First-principles data

barium gold tin silicide (Ba2Au6SnSi) (space group R-3m) / r2SCAN / reflectance (450 nm) 52 % / reflectance (550 nm) 58 % / reflectance (633 nm) 59 % / reflectance (650 nm) 59 %
CrFe4Co (space group P4/mmm) / r2SCAN / reflectance (450 nm) 58 % / reflectance (550 nm) 54 % / reflectance (633 nm) 55 % / reflectance (650 nm) 56 %
Sr-Ni-Zn compound SrNiZn3 (space group Pm-3m) / r2SCAN / reflectance (450 nm) 60 % / reflectance (550 nm) 45 % / reflectance (633 nm) 40 % / reflectance (650 nm) 40 %
La-Ti-Ni compound LaTi2Ni2 (space group I4/mmm) / r2SCAN / reflectance (450 nm) 50 % / reflectance (550 nm) 52 % / reflectance (633 nm) 56 % / reflectance (650 nm) 56 %
Co5B2P (space group I4/mcm) / r2SCAN / reflectance (450 nm) 45 % / reflectance (550 nm) 52 % / reflectance (633 nm) 55 % / reflectance (650 nm) 56 %
Mg-Zr compound Mg4Zr (space group I4/mmm) / r2SCAN / reflectance (450 nm) 74 % / reflectance (550 nm) 76 % / reflectance (633 nm) 64 % / reflectance (650 nm) 64 %
Ti-Rh-Ga compound Ti3Rh2Ga3 (space group P-62m) / r2SCAN / reflectance (450 nm) 51 % / reflectance (550 nm) 53 % / reflectance (633 nm) 61 % / reflectance (650 nm) 61 %
La-Mg-Pt compound LaMg11Pt (space group C2/m) / r2SCAN / reflectance (450 nm) 66 % / reflectance (550 nm) 71 % / reflectance (633 nm) 74 % / reflectance (650 nm) 74 %
rhodium platinum indium boride (Rh2PtInB) (space group P4/mmm) / r2SCAN / reflectance (450 nm) 54 % / reflectance (550 nm) 61 % / reflectance (633 nm) 59 % / reflectance (650 nm) 58 %
Ba3Au4Ge2 (space group C2/m) / r2SCAN / reflectance (450 nm) 39 % / reflectance (550 nm) 56 % / reflectance (633 nm) 55 % / reflectance (650 nm) 54 %
Sr-Ca-Ag compound SrCaAg (space group Pnma) / r2SCAN / reflectance (450 nm) 66 % / reflectance (550 nm) 74 % / reflectance (633 nm) 74 % / reflectance (650 nm) 75 %
La2CoCuC (space group P4/mmm) / r2SCAN / reflectance (450 nm) 46 % / reflectance (550 nm) 56 % / reflectance (633 nm) 53 % / reflectance (650 nm) 52 %
SrMg3Ga2 (space group C2/m) / r2SCAN / reflectance (450 nm) 60 % / reflectance (550 nm) 59 % / reflectance (633 nm) 60 % / reflectance (650 nm) 60 %
nickel aluminum boride (Ni3AlB) (space group P6_3/mmc) / r2SCAN / reflectance (450 nm) 41 % / reflectance (550 nm) 33 % / reflectance (633 nm) 47 % / reflectance (650 nm) 50 %
CaHg3 (space group P63/mmc) / r2SCAN / reflectance (450 nm) 69 % / reflectance (550 nm) 68 % / reflectance (633 nm) 62 % / reflectance (650 nm) 60 %
Ti-Ga-Al compound Ti2GaAl3 (space group Cmmm) / r2SCAN / reflectance (450 nm) 47 % / reflectance (550 nm) 57 % / reflectance (633 nm) 55 % / reflectance (650 nm) 55 %
calcium palladium bismuth arsenide (Ca3Pd4Bi2As2) (space group P-3m1) / r2SCAN / reflectance (450 nm) 43 % / reflectance (550 nm) 56 % / reflectance (633 nm) 54 % / reflectance (650 nm) 53 %
Zn17Ga2 (space group R-3m) / r2SCAN / reflectance (450 nm) 85 % / reflectance (550 nm) 84 % / reflectance (633 nm) 82 % / reflectance (650 nm) 83 %
yttrium ruthenium platinum silicide (Y2RuPt3Si4) (space group P-4m2) / r2SCAN / reflectance (450 nm) 44 % / reflectance (550 nm) 50 % / reflectance (633 nm) 50 % / reflectance (650 nm) 50 %
Sr-Co-Ga compound SrCoGa4 (space group Pmma) / r2SCAN / reflectance (450 nm) 56 % / reflectance (550 nm) 56 % / reflectance (633 nm) 56 % / reflectance (650 nm) 55 %
Ca-Pd-Ga compound CaPdGa3 (space group Cmcm) / r2SCAN / reflectance (450 nm) 51 % / reflectance (550 nm) 61 % / reflectance (633 nm) 59 % / reflectance (650 nm) 58 %
NbAlB4 (space group Immm) / r2SCAN / reflectance (450 nm) 43 % / reflectance (550 nm) 46 % / reflectance (633 nm) 48 % / reflectance (650 nm) 49 %
Y-Rh-Pt-Au compound YRhPtAu (space group Pmmm) / r2SCAN / reflectance (450 nm) 54 % / reflectance (550 nm) 57 % / reflectance (633 nm) 53 % / reflectance (650 nm) 52 %
Pr-Ga compound PrGa6 (space group P4/nbm) / r2SCAN / reflectance (450 nm) 63 % / reflectance (550 nm) 62 % / reflectance (633 nm) 64 % / reflectance (650 nm) 63 %